We ran r²SCAN+rVV10 on LiB32N32 [P-3m1] (remark: the magnetic order is undecided) and found that its net spin moment is 0.02 μB/atom.
When Cr<sub>8</sub>PaSn<sub>8</sub>As<sub>7</sub>O<sub>48</sub> [No. 5] is calculated with r²SCAN+U (remark: the magnetic order is undecided), the site magnetic moment (max.) is 2.43 μB, the saturation magnetisation μ_0M_s is 0.00 T and the energy of the lowest non-ferromagnetic order relative to the ferromagnetic state is -0.9 meV per magnetic atom.
We ran r²SCAN on BeCN2 [P-3c1] and found that its density is 1.74 g/cm3 and its cohesive energy E<sub>c</sub> is 5.82 eV/atom.
We ran r²SCAN+rVV10 on Li<sub>2</sub>ZnGeTe<sub>4</sub> [No. 121] (remark: with most of the surface rearranged) and found that its mean surface energy of the equilibrium morphology is 0.40 J m⁻², its percentage of total facet area from the dominant form in the equilibrium morphology is 57 %, its flatness of the equilibrium crystal shape is 1, its Wulff shape elongation is 1.1, its equilibrium morphology sphericity is 0.94 and its nanoparticle formation energy (size 5 nm) is -0.472 eV/atom.
We ran r²SCAN on Y3Zn4Si4 [Immm] and found that its bulk elastic modulus is 95 GPa.
When Cu2Si3O7 [Cmc21] is calculated with r²SCAN+U+rVV10, the cell volume per atom is 14.8 Å3/atom.
When the Y<sub>2</sub>AlCr<sub>2</sub>F<sub>15</sub> (10-110) surface [No. 167] is calculated with r²SCAN, the H<sub>2</sub>O adsorption energy with the functional used in this calculation is -2.23 eV.
When Ag23Hg(AsO4)7(SO4) [C2] is calculated with HSE, the formation energy is -0.68 eV/atom.
We ran r²SCAN+rVV10 on lithium beryllium silicate [No. 121] and found that its net spin moment is 0.00 μB/atom.
When CuHg<sub>2</sub>Be<sub>2</sub>GaTe<sub>6</sub> [No. 5] is calculated with r²SCAN+rVV10, the bulk elastic modulus is 53 GPa.
We ran GGA-PBEsol on LuAuAl<sub>2</sub> [No. 123] and found that its density is 9.79 g/cm3, its signed distance to the hull of all other phases (positive above) is 122 meV atom⁻¹ and its density of states at the Fermi level is 0.34 per eV per atom.
We ran r²SCAN on calcium hexaboride [No. 221] and found that its formation energy is -0.48 eV/atom. Experiment gives CaB6 (Pm-3m) a formation enthalpy of -0.177 eV/atom (298 K).
We ran r²SCAN on ordered Ni<sub>2</sub>Ge<sub>0.5</sub>Si<sub>0.5</sub> [No. 31] and found that its density is 8.35 g/cm3, its signed distance to the hull of all other phases (positive above) is 18 meV atom⁻¹, its cohesive energy E<sub>c</sub> is 4.91 eV/atom and its density of states at the Fermi level is 0.48 per eV per atom.
We ran r²SCAN on HfSi2 [Cmcm] and found that its cell volume per atom is 17.0 Å3/atom.
When ordered Hg<sub>0.45</sub>Cd<sub>0.55</sub>Te<sub>0.2</sub>S<sub>0.8</sub> [No. 81] is calculated with HSE, the calculated E<sub>g</sub> is 0.98 eV.
When NaMnAlO<sub>4</sub> [No. 59] is calculated with r²SCAN, the cell volume per atom is 11.0 Å3/atom.
We ran r²SCAN+rVV10 on Li2SnF6 [P-31m] and found that its electron effective mass for density of states calculations is 0.79 m0, its valence-band DOS effective mass is 19.73 m0, its smallest vertical gap to the next band up among states near the conduction band edge is 4.66 eV, its smallest principal value of the conduction-band effective mass tensor is 0.79 m0, its electron effective mass in the heaviest direction is 0.84 m0 and its absolute CBM offset between spin channels is 0.00 eV.
We ran HSEsol on Cs<sub>17</sub>Pr<sub>18</sub>AuS<sub>36</sub> [No. 38] and found that its cell volume per atom is 30.8 Å3/atom.
When ZrNb<sub>7</sub>In<sub>20</sub> [No. 25] is calculated with r²SCAN, the density is 8.23 g/cm3, the signed distance to the hull of all other phases (positive above) is 1 meV atom⁻¹, the cohesive energy E<sub>c</sub> is 3.69 eV/atom and the density of states at the Fermi level is 0.46 per eV per atom.
We ran r²SCAN on the (210) surface of ZnBe3Te4 [Pmn21] and found that its γ<sub>surf</sub> is 0.35 J m⁻².
When InAlSe<sub>3</sub> [No. 9] is calculated with r²SCAN, the shear elastic modulus is 17 GPa and the Young's modulus of elasticity is 43 GPa.
When the CeZr<sub>6</sub>Sn<sub>16</sub>TcO<sub>48</sub> (11-1) surface [No. 12] is calculated with r²SCAN, the γ<sub>surf</sub> is 1.18 J m⁻².
When Fe3Al13 [R3c] is calculated with r²SCAN, the square root of the Fermi-surface average of v_F² is 2.17 10⁵ m/s, the a-axis plasma energy ħω_p is 1.67 eV, the intraband plasma frequency for b-axis polarisation is 1.67 eV and the Drude plasma frequency for E ∥ c is 2.40 eV.
When ordered Ba<sub>1.5</sub>Sr<sub>1.5</sub>LuIrO<sub>6</sub> [No. 155] is calculated with r²SCAN, the density is 7.97 g/cm3, the signed distance to the hull of all other phases (positive above) is 36 meV atom⁻¹ and the cohesive energy E<sub>c</sub> is 5.81 eV/atom.
When vanadium pentafluoride [No. 81] is calculated with r²SCAN+rVV10, the density is 2.14 g/cm3, the signed distance to the hull of all other phases (positive above) is 25 meV atom⁻¹ and the cohesive energy E<sub>c</sub> is 4.49 eV/atom.
We ran r²SCAN on Sr<sub>7</sub>Nb<sub>6</sub>O<sub>21</sub> [No. 148] and found that its density is 5.54 g/cm3, its signed distance to the hull of all other phases (positive above) is -2 meV atom⁻¹, its cohesive energy E<sub>c</sub> is 6.44 eV/atom and its density of states at the Fermi level is 0.12 per eV per atom.
We ran r²SCAN on HfTa<sub>3</sub>Si<sub>2</sub> [No. 42] and found that its bulk elastic modulus is 206 GPa.
We ran r²SCAN on triclinic SmAg7Mn7ScF48 [P1] and found that its cell volume per atom is 13.2 Å3/atom.
We ran r²SCAN+rVV10 on Y8HfN8F2 [R3m] and found that its bulk elastic modulus is 147 GPa.
When Ti<sub>4</sub>Co<sub>7</sub>Si<sub>4</sub> [No. 15] is calculated with r²SCAN, the bulk elastic modulus is 208 GPa.
We ran r²SCAN on Li<sub>3</sub>Hf<sub>7</sub>Ir<sub>7</sub>Cu<sub>3</sub>Ga<sub>3</sub>Sb<sub>4</sub> [No. 146] and found that its bulk elastic modulus is 145 GPa.
We ran r²SCAN on Sc2Fe3Si5 [P4/mnc] and found that its bulk elastic modulus is 159 GPa.